Within HSE06, tetragonal AlRhIrW (I4/mmm) is found to have a bulk elastic modulus of 293 GPa. orthorhombic SnZnKCs (Ama2) was studied in PBEsol, where its bulk elastic modulus equals 14 GPa. tetragonal Ag2BeSiSe4 (I-4) was studied in SevenNet-l3i5 (machine-learned potential), where its bulk elastic modulus equals 54 GPa. hexagonal CoIr5 (P-62m) was studied in MACE-MPA-0 (machine-learned potential) (remark: not the ground state), where its bulk elastic modulus equals 344 GPa. Within HSE06, ZrNi6Si4 (P-6m2) is found to have a bulk elastic modulus of 204 GPa. Within PBEsol, rhombohedral BiRhS2 (R-3m) is found to have a bulk elastic modulus of 95 GPa. Within PET-OMAD-S (machine-learned potential), monoclinic HgZn2CdSe3Te (Cm) is found to have a bulk elastic modulus of 53 GPa. monoclinic CoMnSi2 (C2/m) was studied in r2SCAN, where its bulk elastic modulus equals 251 GPa.